Calculated properties

At the r2SCAN meta-GGA level, a neutral oxygen-site vacancy (V_O) in copper molybdenum oxide (Cu3Mo2O9) (No. 2) (Wyckoff 2i, x = 0.03, y = 0.02, z = 0.33, oxygen-rich growth) shows a defect formation enthalpy ΔHf of 2.43 eV.

According to r2SCAN meta-GGA, a neutral palladium-site vacancy (V_Pd) in strontium calcium palladium oxide (SrCaPdO3) (No. 12) (in the palladium-rich limit) has a defect formation enthalpy ΔHf of 1.90 eV.

At the r2SCAN meta-GGA level, a neutral aluminum-site vacancy (V_Al) in lanthanum aluminum silicide (LaAlSi2) (No. 164) (in the aluminum-rich limit) shows a defect formation enthalpy ΔHf of 1.22 eV.

At the r2SCAN meta-GGA level, a neutral Ba vacancy in Ba2TiSi2O8 (P4bm) (Ba-rich) shows a defect formation enthalpy ΔHf of 11.00 eV.

According to r2SCAN meta-GGA, a neutral Cu vacancy in Cu2O (Pn-3m) (Cu-rich) has a defect formation enthalpy ΔHf of 0.53 eV.

At the r2SCAN meta-GGA level, a neutral O vacancy in Bi5Ru2O12 (C2/m) (site 8j at 0.15 0.25 0.08, O-rich) shows a defect formation enthalpy ΔHf of 1.97 eV.

At the r2SCAN meta-GGA level, a neutral oxygen-site vacancy (V_O) in strontium tin oxide (Sr9Sn3O2) (No. 164) (in the oxygen-rich limit) shows a defect formation enthalpy ΔHf of 6.81 eV.

At the r2SCAN meta-GGA level, a neutral hydrogen-site vacancy (V_H) in β-sodium bisulphate (in the hydrogen-rich limit) shows a defect formation enthalpy ΔHf of 2.74 eV.

At the r2SCAN meta-GGA level, a neutral Ti vacancy in TiTa3C4 (Pm-3m) (Ti-rich) shows a defect formation enthalpy ΔHf of 4.95 eV.

According to r2SCAN meta-GGA, a neutral N vacancy in Ca6GaN5 (P63/mcm) (site 6g at 0.7 0 0.25, N-rich) has a defect formation enthalpy ΔHf of 1.67 eV.

According to r2SCAN meta-GGA, a neutral O vacancy in Sr4AlTaO8 (Cmmm) (site 4i at 0 0.16 0, O-rich) has a defect formation enthalpy ΔHf of 6.63 eV.

According to r2SCAN meta-GGA, a neutral Ta vacancy in Ta3Ge (I-4) (site 8g at 0.02 0.14 0.24, Ta-rich) has a defect formation enthalpy ΔHf of 2.19 eV.

According to r2SCAN+U, a neutral oxygen-site vacancy (v_O) in VP2O7 (No. 4) (2a site (0.28, 0.86, 0.01), O-rich conditions) has a defect formation enthalpy ΔHf of 3.21 eV.

According to r2SCAN meta-GGA, a neutral oxygen-site vacancy (V_O) in zinc metagermanate (ZnGeO3) (No. 62) (Wyckoff 8d, x = 0.19, y = 0.56, z = 0.68, oxygen-rich growth) has a defect formation enthalpy ΔHf of 4.63 eV.

According to r2SCAN+rVV10, a neutral tellurium-site vacancy (v_Te) in sulvanite-type copper vanadium telluride (No. 215) (in the tellurium-rich limit) has a defect formation enthalpy ΔHf of 3.50 eV.

According to r2SCAN+U, a neutral oxygen-site vacancy (V_O) in Sr6YCr(BO3)6 (No. 148) (18f site at (0.04, 0.16, 0.39), O-rich conditions) has a defect formation enthalpy ΔHf of 6.29 eV.

At the r2SCAN meta-GGA level, a neutral germanium-site vacancy (v_Ge) in zirconium vanadium germanide (ZrVGe) (No. 139) (in the germanium-rich limit) shows a defect formation enthalpy ΔHf of 4.08 eV.

At the r2SCAN+rVV10 level, a neutral barium-site vacancy (V_Ba) in Ba-Zn-Bi compound BaZnBi2 (No. 139) (in the barium-rich limit) shows a defect formation enthalpy ΔHf of 3.76 eV.

At the r2SCAN meta-GGA level, a neutral Ca vacancy in Ca2Rh5B4 (Fmmm) (Ca-rich) shows a defect formation enthalpy ΔHf of 3.52 eV.

According to r2SCAN meta-GGA, a neutral aluminum-site vacancy (V_Al) in D022 tantalum trialuminide (Wyck. 2b, frac. coords. 0 0 0.5, Al-rich environment) has a defect formation enthalpy ΔHf of 2.04 eV.

At the r2SCAN+rVV10 level, a neutral cadmium-site vacancy (V_Cd) in CdIn4As4Se (No. 160) (in the cadmium-rich limit) shows a defect formation enthalpy ΔHf of 2.42 eV.

At the r2SCAN meta-GGA level, a neutral iridium-site vacancy (V_Ir) in yttrium iridium silicide (YIr2Si2) (No. 129) (2a site (0.75, 0.25, 0), Ir-rich conditions) shows a defect formation enthalpy ΔHf of 2.58 eV.

At the r2SCAN meta-GGA level, a neutral vanadium-site vacancy (v_V) in vanadium monoarsenide (VAs) (No. 63) (in the vanadium-rich limit) shows a defect formation enthalpy ΔHf of 2.30 eV.

At the r2SCAN meta-GGA level, a neutral holmium-site vacancy (V_Ho) in holmium rhenium boride (Ho3ReB7) (No. 63) (4c position, (x, y, z) = (0, 0.24, 0.25), holmium-rich environment) shows a defect formation enthalpy ΔHf of 5.08 eV.

According to r2SCAN meta-GGA, a neutral rhodium-site vacancy (V_Rh) in Y-Rh-Ga compound Y3Rh3Ga8 (No. 71) (Wyckoff position 2d at (0.5, 0, 0.5), in the Rh-rich limit) has a defect formation enthalpy ΔHf of 1.69 eV.

According to r2SCAN meta-GGA, a neutral sulfur-site vacancy (V_S) in scandium sulphate (Sc2(SO4)3) (No. 167) (in the sulfur-rich limit) has a defect formation enthalpy ΔHf of 9.94 eV.

According to r2SCAN meta-GGA, a neutral sodium-site vacancy (V_Na) in sodium iridium phosphide (NaIr2P2) (No. 139) (in the sodium-rich limit) has a defect formation enthalpy ΔHf of 1.19 eV.

According to r2SCAN meta-GGA, a neutral Ir vacancy in IrSn4 (P3121) (Ir-rich) has a defect formation enthalpy ΔHf of 2.59 eV.

According to r2SCAN meta-GGA, a neutral barium-site vacancy (V_Ba) in Ba2Sc2(B2O5)(BO3)2 (No. 15) (in the barium-rich limit) has a defect formation enthalpy ΔHf of 10.22 eV.

According to r2SCAN meta-GGA, a neutral phosphorus-site vacancy (V_P) in europium cadmium phosphide (EuCd2P2) (No. 164) (in the phosphorus-rich limit) has a defect formation enthalpy ΔHf of 2.58 eV.

At the r2SCAN+rVV10 level, a neutral oxygen-site vacancy (V_O) in Te3SeO8 (No. 2) (Wyckoff 2i, x = 0.32, y = 0.36, z = 0.07, oxygen-rich growth) shows a defect formation enthalpy ΔHf of 2.31 eV.

At the r2SCAN+U level, a neutral vanadium-site vacancy (v_V) in vanadium(IV) oxide(M2) (No. 12) (Wyckoff 4i, x = 0.26, y = 0, z = 0.49, vanadium-rich growth) shows a defect formation enthalpy ΔHf of 5.99 eV.